Computed values

DFT (LDA) run on CsRbSiH₆ (space group F4̄3m, no. 216) finished: electron effective mass m* = 0.42 m₀